BeZnS<sub>2</sub>(010) surface [Pmn2<sub>1</sub>], 7.2 Å film | r²SCAN | γ<sub>surf</sub>: 0.61 J/m2
ScInS<sub>2</sub>(11-20) surface [R-3m], 7.4 Å film | PET-OMAD-S (machine-learned potential) | γ<sub>surf</sub>: 0.64 J/m2
MnAuAg [I4mm], (110) surface, 7.1 Å film | PET-OMat-S (machine-learned potential) | γ<sub>surf</sub>: 0.92 J/m2
Cu2CdSiSSe3 [Cm], (010) surface, 8.0 Å film | GGA-PBEsol | γ<sub>surf</sub>: 0.53 J/m2
ScTiCo<sub>2</sub>(110) surface [Fm-3m], 8.5 Å film | GGA-PBEsol | γ<sub>surf</sub>: 1.79 J/m2
Ru<sub>3</sub>Ir<sub>2</sub>NiAl<sub>2</sub>(110) surface [P4/mmm], 3.9 Å film | HSE06 (remark: doubtful: it includes the strain energy of another functional's geometry) | γ<sub>surf</sub>: 2.77 J/m2
NaAgC<sub>2</sub>(110) surface [P4/mmm], 13.1 Å film | PET-OMAD-S (machine-learned potential) | γ<sub>surf</sub>: 0.16 J/m2
BiSb3Te6 [P21/m], (010) surface, 8.5 Å film | HISS (remark: doubtful: it includes the strain energy of another functional's geometry) | γ<sub>surf</sub>: 0.16 J/m2
Ga<sub>3</sub>Al<sub>3</sub>Sb<sub>2</sub>PAs<sub>3</sub>(010) surface [Cm], 18.4 Å film | HSE06 | γ<sub>surf</sub>: 0.63 J/m2
Hf<sub>4</sub>NbN<sub>4</sub>(001) surface [I4/m], 4.5 Å film | r²SCAN | γ<sub>surf</sub>: 1.83 J/m2
BaCuGa<sub>3</sub>(100) surface [I4mm], 6.6 Å film | PET-OMat-S (machine-learned potential) | γ<sub>surf</sub>: 0.63 J/m2
Ti<sub>6</sub>Ni<sub>7</sub>(10-11) surface [R-3m], 8.1 Å film | r²SCAN | γ<sub>surf</sub>: 2.48 J/m2
ordered CdSe<sub>0.5</sub>Te<sub>0.5</sub>(010) surface [Pmc2<sub>1</sub>], 7.7 Å film | vdW-DF3-opt1 (remark: doubtful: it includes the strain energy of another functional's geometry) | γ<sub>surf</sub>: 0.32 J/m2
TaNb<sub>2</sub>Mn<sub>3</sub>(110) surface [P4/mmm], 4.3 Å film | HSE06 (remark: doubtful: it includes the strain energy of another functional's geometry) | γ<sub>surf</sub>: 1.68 J/m2
IrCo [P-6m2], (11-20) surface, 7.9 Å film | LDA (remark: doubtful: it includes the strain energy of another functional's geometry) | γ<sub>surf</sub>: 3.32 J/m2
Mn<sub>6</sub>Co<sub>5</sub>Ni(001) surface [Immm], 18.0 Å film | MEAM (force field) | γ<sub>surf</sub>: 1.48 J/m2
Ca<sub>2</sub>AsI(11-20) surface [R-3m], 10.8 Å film | r2SCAN+rVV10 | γ<sub>surf</sub>: 0.86 J/m2
RuIr<sub>3</sub>(111) surface [Pm-3m], 11.0 Å film | GGA-PBEsol | γ<sub>surf</sub>: 2.81 J/m2
AgAl<sub>3</sub>(100) surface [Pmmn], 7.3 Å film | EAM (force field) | γ<sub>surf</sub>: 1.08 J/m2
Nb<sub>8</sub>V<sub>2</sub>Mo(100) surface [C2/m], 7.5 Å film | HSEsol (remark: doubtful: it includes the strain energy of another functional's geometry) | γ<sub>surf</sub>: 2.85 J/m2
MoAl<sub>4</sub>(100) surface [I4/m], 6.5 Å film | TM (remark: doubtful: it includes the strain energy of another functional's geometry) | γ<sub>surf</sub>: 2.24 J/m2
Hf<sub>6</sub>In<sub>2</sub>N(0001) surface [P-3m1], 5.1 Å film | GGA-PBEsol | γ<sub>surf</sub>: 1.84 J/m2
Co2PtNi3 [Amm2], (010) surface, 7.7 Å film | PET-OMat-S (machine-learned potential) | γ<sub>surf</sub>: 2.25 J/m2
Mg<sub>2</sub>Pb<sub>2</sub>SnS<sub>5</sub>(11-20) surface [R3m], 5.9 Å film | r2SCAN+rVV10+SOC (remark: doubtful: it includes the strain energy of another functional's geometry) | γ<sub>surf</sub>: 0.67 J/m2